We ran ωB97X-V on the gas-phase protolysis Ni(acac)2 + N2H4 → Ni(NH2NH)(acac) + Hacac (Hacac: acetylacetone (enol), acac: acetylacetonate) and found that its Ni-N bond length in the first product (bond formed by the reaction) is 1.83 angstrom, its MBO of the newly formed Ni–N bond in product 1 is 1.44 and its net atomic charge of Ni in the first product by Hirshfeld partitioning is 0.16 e. We ran ωB97X-D3(BJ) on gaseous Ni(NMe2)⁺ (triplet, cation of: (dimethylamido)nickel) and found that its d(Ni–N) is 1.846 angstrom.